DFT (r2SCAN) run on Ge substituting for Si at the sevenfold-coordinated CoSi2(001)/Si(001) interface, 0.84·10¹⁴ at./cm² (remark: an idealized interface; this method failed its lab check) finished: shift of the electron barrier (doped less clean) = 0.00 eV
hybrid DFT (HSE06) run on zinc tin arsenide (100) (I-42d)/cadmium selenide (100) (F-43m) heterointerface, coincidence cell 3 (remark: not checked against measurements) finished: valence offset (film less substrate) = 0.62 eV, conduction offset (film less substrate) = -0.11 eV
DFT (r2SCAN) run on CdNb/a-ZrO2 (remark: a learned potential made the glass) finished: work function of the parted electrode = 3.830 eV, unrelaxed work of separation = 0.919 J/m²
a dielectric-dependent hybrid + spin-orbit coupling run on La0.5Y0.5ScO3/SrZr0.75Hf0.25O3 on SrZr0.75Hf0.25O3(001) finished: hole barrier from the first layer into the second = 0.652 eV, theoretical first layer's gap = 6.051 eV, theoretical second layer's gap = 6.032 eV
r2SCAN with hybrid band edges run on a-Be0.8Sr0.2O in contact with 4H-SiC (remark: a learned potential made the glass) finished: hole barrier = 2.754 eV
r2SCAN+rVV10 run on silicon(100) (Fd-3m) covered by erbium(10-10) (P6_3/mmc) (remark: this method failed a lab check: work of separation) finished: work of separation = 2.93 J/m²
r2SCAN+rVV10 with HSE06 band edges run on tantalum nitride (100) (Fm-3m)/RbNdSe2(0001) (R-3m) stack (remark: this method failed a lab check: a barrier's change between two metals on one substrate; 4f levels left out) finished: electron barrier = 2.39 eV, hole barrier = 0.12 eV
r2SCAN with HSE06 band edges run on yttrium antimonide deposited on zinc telluride (110) (remark: this method failed a lab check: a barrier's change between two contacts on one III–V crystal; this method failed a lab check: a barrier's change between two nitrides or other such compounds on Si or Ge) finished: electron barrier = 0.01 eV, hole barrier = 1.95 eV
HSE06 + spin-orbit coupling run on Al0.1875Ga0.8125N/In0.1875Al0.5625Ga0.25N on GaN(0001) (remark: this method failed a lab check: barrier for holes) finished: hole barrier from the first layer into the second = 0.045 eV
r2SCAN+rVV10 run on P42/mnm GeO2(100) on Pm-3m BaSnO3(100) finished: work of separation = 1.15 J/m², shortest distance across = 1.91 Å, interface dipole = 2.46 eV
r2SCAN+rVV10 with HSE06 band edges run on Cmcm YGe3(001) on Fd-3m Ge(111) (remark: this method failed a lab check: a barrier's change between two metals on one substrate) finished: electron barrier = 0.62 eV, hole barrier = 0.05 eV
r2SCAN+rVV10 run on P-6m2 WN(10-10) on P4/nmm BaZrN2(001) finished: shortest distance across = 3.10 Å, interface dipole = 2.67 eV
r2SCAN+rVV10 run on P63/mmc Hf(0001) on P42/nmc HfO2(101) finished: shortest distance across = 2.06 Å, interface dipole = 1.31 eV
r2SCAN+rVV10 with HSE06 band edges run on SrZn2As2(0001) (P-3m1)/germanium(111) (Fd-3m) heterointerface finished: valence offset (film less substrate) = -0.35 eV, conduction offset (film less substrate) = 0.07 eV
r2SCAN+rVV10 with HSE06 band edges run on Im-3m Cs(100) on R-3m RbNdO2(0001) (remark: this method failed a lab check: a barrier's change between two metals on one substrate; 4f levels left out) finished: electron barrier = 0.76 eV, hole barrier = 4.03 eV
r2SCAN+rVV10 run on InGaP2(100) (P-4m2) [zincblende (110)] covered by neodymium(0001) (P6_3/mmc) (remark: this method failed a lab check: work of separation) finished: work of separation = 2.29 J/m²